Sr4Ti3O10 (space group I4/mmm), at 3 GPa; rigid-ion Morse (force field); volume: 12.6 Å³ per atom
CoNi2Sn4 (space group R-3m); MACE-MPA-0 (machine-learned potential); volume: 18.8 Å³ per atom
C<sub>4</sub>H<sub>6</sub>O<sub>2</sub> (space group No. 43), under 4 GPa; HSE06+D3; volume: 7.7 Å³ per atom
W<sub>2</sub>IrRh<sub>3</sub>Al<sub>2</sub> (space group No. 42); r²SCAN; volume: 13.9 Å³ per atom
VMn2GaO6 (space group R3), +1.6% biaxial strain in the (0001) plane; GGA-PBEsol; volume: 10.1 Å³ per atom
I2Br (space group C2), -0.5% uniaxial strain along [100]; rev-vdW-DF2; volume: 39.0 Å³ per atom
Ag<sub>2</sub>SnCl<sub>6</sub> (space group No. 148), biaxially strained by -2% in the (0001) plane; rev-vdW-DF2; volume: 23.6 Å³ per atom
TaNb<sub>6</sub>VC<sub>4</sub> (space group No. 156); HSE06; volume: 13.5 Å³ per atom